Calculated properties

When NiTeO$_4$ (Imma) is calculated with HISS (remark: not the ground state), the magnetic moment is 0.33 μB per atom.
When Co$_3$RuNi$_4$Si$_4$ (Pm) is calculated with GGA-PBEsol, the magnetic moment is 0.09 μB per atom.
We ran r²SCAN on BaMnWO6 (P312) and found that its magnetic moment is 0.33 μB per atom.
When wolframite-type NiMoO4 (P2/c) is calculated with DFT-LDA (remark: not the ground state), the magnetic moment is 0.33 μB per atom.
When a (0001) slab of Fe$_2$Co$_2$Ge (~12 Å thick, indexed on the ordered crystal's axes, outermost Fe replaced by Ru) is calculated with GGA-PBEsol, the magnetic moment is 1.40 μB per atom.
When the (100) surface of TiFe2Al5 (I4/mmm) (5.9 Å film) is calculated with HSE, the magnetic moment is 0.74 μB per atom.
We ran r²SCAN on Co$_2$Ag$_2$Cu$_3$ (C2/m) and found that its magnetic moment is 0.53 μB per atom.
We ran HSE on a Na$_2$UO$_3$(010) slab (C2/m) (thickness t = 10.2 Å) and found that its magnetic moment is 0.33 μB per atom.
When V3MnRe2Co3Pt3 (P-1) is calculated with GGA-PBEsol (remark: doubtful: it relaxed to a cell whose proportions differ from the given one's by over 8%), the magnetic moment is 0.17 μB per atom.
We ran r2SCAN+rVV10 on a TiCoAl$_2$(11-20) slab (R-3m) (thickness t = 4.1 Å) and found that its magnetic moment is 0.67 μB per atom.
We ran HSE12 on MnCu$_4$In (P6$_3$mc) and found that its magnetic moment is 0.76 μB per atom.
We ran r²SCAN on a KRhF$_6$(11-20) slab (R-3) (thickness t = 7.5 Å) and found that its magnetic moment is 0.25 μB per atom.